We ran r2SCAN+rVV10 on PH3 adsorbed on hydroxylated α-Al2O3(0001), with 5.1 terminal OH and 5.1 bridging OH per nm² (coverage 0.73 per nm², intact) and found that its deformation energy of the surface is 0.15 eV, its deformation energy of the adsorbate is 0.02 eV, its interaction energy of the deformed adsorbate and surface is -0.59 eV, its nonlocal dispersion term of the adsorption energy is -0.19 eV, its zero-point energy change on adsorption is 0.08 eV and its highest harmonic wavenumber of the adsorbate is 2444 cm-1.
We ran r2SCAN+rVV10 on hexafluoroacetylacetone in its enol form on the clean tantalum (110) surface (coverage 0.81 per nm², intact) and found that its deformation energy of the surface is 0.45 eV, its deformation energy of the adsorbate is 4.78 eV, its interaction energy of the deformed adsorbate and surface is -9.93 eV and its nonlocal dispersion term of the adsorption energy is -0.80 eV.